Calculated properties

ωB97M-V//PBE0-D3(BJ) gives the gas-phase reaction Fe(cod)(CO)3 → Fe(CO)3 + cod (cod: 1,5-cyclooctadiene) (remark: not checked against measurements; unsure, as CCSD(T) disagrees) a bond dissociation energy at 298 K (as an enthalpy) of 185.5 kJ mol⁻¹, a Gibbs free energy of reaction at 298 K and 1 bar of 118 kJ mol⁻¹, a Gibbs free energy of reaction at 500 K and 1 bar of 71 kJ mol⁻¹ and a Gibbs free energy of reaction at 700 K and 1 bar of 26 kJ mol⁻¹. a collision-limit estimate on CCSD(T)//PBE0-D3(BJ) predicts that the gas-phase reaction AlHI2 → AlHI + I (remark: not checked against measurements) has a log10 k∞ (s⁻¹), upper bound, 200 °C of -20.7, a log10 k∞ (s⁻¹), upper bound, 300 °C of -14.2 and a log10 k∞ (s⁻¹), upper bound, 400 °C of -9.6. RPBE on rescaled r²SCAN geometries gives a freestanding 1.06-nm-thick (100)-oriented thin film of titanium mononitride (space group Fm-3m) (5 ML, T = 300 K, I ∥ [011]) (remark: not checked against measurements) a width-normalized ballistic conductance at ΔEF = -0.2 eV of 16.1 G₀/nm, a width-normalized ballistic conductance at ΔEF = -0.1 eV of 16.8 G₀/nm, a width-normalized ballistic conductance at ΔEF = +0.1 eV of 17.4 G₀/nm and a width-normalized ballistic conductance at ΔEF = +0.2 eV of 17.6 G₀/nm. LAK + Boltzmann transport with a constant mean free path gives Heusler LuPd2Sn (geometry optimized at the r²SCAN level) (remark: the same calculation in r2SCAN missed its lab check) a low-field Hall coefficient R0 at T = 295 K of 3.48 ×10⁻¹⁰ m³/C. r²SCAN on r²SCAN+rVV10 geometries gives a Hf atom (in C12H16HfN; bonded to N and 10 C, and to O of the surface) of the adsorbed product of the step O-Hf(MeCp)2(OMe)* + NH3 → O-Hf(MeCp)2(NH2)* + MeOH (earlier: Hf(MeCp)2Me(OMe) binds at O-H and loses Me as CH4) on α-cristobalite SiO2(101) with 4.9 single silanols per nm² (coverage 0.61 per nm²) (remark: the product may have lower forms) a net Bader charge of the hafnium atom in the ground state of 2.29 e, a QTAIM charge of Hf in the presence of the core hole, including the hole's charge of 2.23 e and a Bader electrons gained by the adsorbate upon core-hole creation (overestimates the charge transfer) of 0.18. LC-ωPBE-D3(BJ)/SMD//B3LYP-D4 predicts that the aqueous reaction between HF and Si(CH2SiH3)(OH)2-CH2SiH3 (a cluster analogue of SiC or SiCO) that breaks the Si–C linkage (explicit solvation by 3 extra waters, 1 molar etchant, dissociative channel) (remark: this method missed its lab check; the change with temperature is unreliable) has a log10 of the pseudo-first-order Eyring rate constant per bond in s⁻¹ at 80 °C and 1 mol/L etchant of -10.3. ωB97M-V//ωB97X-D3(BJ) predicts that the gas-phase dissociation In(NH3)⁻ (in loosely held pieces) → In⁻ + NH3 (remark: not checked against measurements; an atom's spin-orbit lowering may be too small) has an energy of dissociation at 0 K of 0.13 eV. r²SCAN-D4//ωB97X-D3(BJ) gives the gas-phase dissociative electron attachment e⁻ + SbH2(NMe2) → SbH(NMe2) + H⁻ (remark: not checked against measurements) a thermodynamic threshold energy at 0 K of 1.86 eV.